Calculated properties

compound  functional  lattice constant a [Å]  lattice constant c [Å]  measured
hexagonal Laves phase MoBe₂  PBEsol  4.422  7.262  a = 4.44, c = 7.29 Å (C14)